CSi3O8 (C2/m) by GGA-PBEsol → cell volume per atom 8 Å3/atom
CsSb2Se6 (Fd-3m), P = 4.5 GPa by GGA-PBE → cell volume per atom 31 Å3/atom
CGeSi4 (Imm2), uniaxially strained by -1.5% along [100] by GFN1-xTB (tight binding) → cell volume per atom 18 Å3/atom
ordered Ga0.5Al0.5N (P3m1), (0001) in-plane biaxial strain of -1.5% by MACE-MPA-0+D3(BJ) (machine-learned potential) → cell volume per atom 11 Å3/atom
AlB5P6 (P-62m) by PBE+D3(BJ) → cell volume per atom 16 Å3/atom
BaCaW2O8 (I-4) by PET-OMat-S (machine-learned potential) → cell volume per atom 16 Å3/atom
GeTiO3 (P4mm) by GGA-PBE → cell volume per atom 13 Å3/atom
Ba2YGaS5 (Cmc21), (010) in-plane biaxial strain of -0.5% by GGA-PBEsol → cell volume per atom 25 Å3/atom
Ga3Li (Pm-3m) by GGA-PBEsol → cell volume per atom 16 Å3/atom
ordered Zr0.75Ti0.25Zn2 (R3m), uniaxially strained by +0.75% along [0001] by r²SCAN → cell volume per atom 16 Å3/atom
In4SbP3 (P-43m), +3% biaxial strain in the (001) plane by GGA-PBEsol → cell volume per atom 28 Å3/atom
LaAgOSe (I41md), at 6 GPa by GGA-PBEsol → cell volume per atom 18 Å3/atom
Rb4Pd3Ni3S8 (C2), (001) in-plane biaxial strain of +1% by SevenNet-0 (machine-learned potential) → cell volume per atom 25 Å3/atom
LiPZr2O6 (P4/mmm) by AM05 → cell volume per atom 13 Å3/atom
Sr2RuSnO6 (I4/m) by GGA-PBE → cell volume per atom 13 Å3/atom
Mg2ZrO4 (Imma), uniaxially strained by +3% along [010] by GGA-PBEsol → cell volume per atom 12 Å3/atom